Simulation summary

HSE06 ΔSCF on r2SCAN geometries gives an In atom (with a share of the trapped electrons; neighbours O at 2.18, 2.19 and 2.21 Å; nearest metal Zn at 2.62 Å; 5.62 Å from the defect) at interstitial H (charge -1; as a hydroxyl; nearest metals Zn at 2.3 Å, Zn at 2.3 Å, Zn at 2.5 Å, In at 2.6 Å and Ga at 2.7 Å) in a-InGaZnO (In:Ga:Zn = 5:1:6) (remark: not checked against measurements; a learned potential made the glass; it may ionize in a larger cell; metals trap two of the electrons, and in HSE06 such forms are almost never as stable as charge +1; includes a lasting rearrangement of the glass; without the cell's charged background, about 0.2 eV higher per unit of positive charge) a ΔE_B(In 3d) with respect to the pristine-film In average of -0.67 eV.

GGA-PBEsol gives amorphous solid Al5Mo (melt-quenched) (remark: a learned potential made the glass) a density of 3.92 g cm⁻³ and a volume change from the R-3c crystal with as many atoms (uncertain by 0.5 points or more) of 7.4 %.

TASK on r2SCAN+rVV10 geometries predicts that 2H-stacked WS2 (P63/mmc) in which chlorine substitutes for 2.08% of the sulfur atoms (impurity density 7.7×10²⁰ cm⁻³) (bulk layered crystal, periodic array of neutral dopants, at the undoped r2SCAN+rVV10 lattice, no spin-orbit coupling) (remark: not checked against measurements) has a theoretical E_g (undoped host) of 1.374 eV.

DD-r2SCAN gives Pd on Hf's site in monoclinic HfO2 (space group P21/c) (in its lowest form at each charge) (remark: not checked against measurements) a lowest eigenvalue of the elastic dipole tensor in charge state 0 (positive for lattice expansion) of -11.7 eV, an intermediate eigenvalue of the elastic dipole tensor in charge state 0 (positive for lattice expansion) of -1.7 eV and a largest principal value of the elastic dipole tensor in charge state 0 (positive for lattice expansion) of 4.0 eV.

CCSD(T)//ωB97X-D3(BJ) gives gaseous SbOF3 (name: trifluorooxoantimony) (remark: not checked against measurements) a vertical ionization energy of 12.28 eV, an ionization energy (adiabatic) of 11.62 eV, a vertical electron affinity of 1.52 eV, an EA (adiabatic) of 2.64 eV and an anion VDE of 4.14 eV.

r2SCAN+rVV10 predicts that (cyclopentadienyl)tris(dimethylamido)hafnium adsorbed on a full inhibitor layer of 2,2,6,6-tetramethyl-3,5-heptanedione (enol) (bound by Hthd → C11H19O2* + ½ H2; 1.9 per nm²), less one molecule per cell, on clean (0001) facet of Ru (1.57 nm² cell) (remark: not checked against measurements) has an adsorption energy for molecular (undissociated) adsorption, negative if favorable of -2.19 eV.

DFT-LDA predicts that wurtzite Al0.67Sc0.33N with B on 8.33% of the cation sites ((0001) film at -3% biaxial strain, one quasi-random Al28Sc16B4N48 cell) (remark: the same calculation in r2SCAN+rVV10 missed its lab check) has an optical dielectric constant normal to the c-axis of 5.56 and a high-frequency dielectric constant parallel to the c axis of 5.78.

r2SCAN+rVV10 gives an anatase-phase TiO2/ZrO2 superlattice with (001) interfaces (3 and 1 cation planes in turn, stress-free, space group C2, the ideal anatase cell's axes a ≤ b) (remark: this method missed its lab check; the cell is polar, so this may be a frozen ferroelectric's response; its symmetry isn't settled) an a-axis soft-mode frequency of 238 cm-1, a soft TO mode frequency for E ∥ b of 238 cm-1, a frequency of the c-polarised soft phonon of 344 cm-1, a fractional soft-mode contribution to ε_ion along a of 0.22, a b-axis soft-mode contribution normalized to the b-axis ionic dielectric constant of 0.22 and a proportion of the ionic dielectric response along c arising from the soft phonon of 0.40.